| formula | space group | case | theory | remark | formation energy [eV] |
|---|---|---|---|---|---|
| CdSnGe2Te2 | R3m | neutral tin antisite on the tellurium site (next to 3 Cd), 24-atom cell, from the pure elements | PBE+D3(BJ) | - | 0.88 |
| layered LiCoO2 | R-3m | neutral vacancy on the oxygen sublattice, 28-atom cell, from the pure elements | GGA-PBEsol | - | 3.36 |
| MoNbS2Se2 | P3m1 | neutral vacancy on the sulfur sublattice (next to 3 Mo), 24-atom cell, from the pure elements | r²SCAN+D3(BJ)-ATM | - | 3.64 |
| Hf2S3Se | P3m1 | neutral vacancy on the selenium sublattice, 24-atom cell, from the pure elements | AM05 | doubtful: it includes the strain energy of another functional's geometry | 3.59 |